| crystal | space group | method | average volume per atom [Å^3/atom] |
|---|---|---|---|
| Cs2CoS2F | P-3m1 | ωB97X | 22 |